compound, case, functional, theoretical E_gap [eV]
Pd2ScSn, "slab model of the (10-10) surface, about 12 Å thick (on the ordered crystal's own axes), with Pt for the outermost Pd", v2-sregTM, 0.00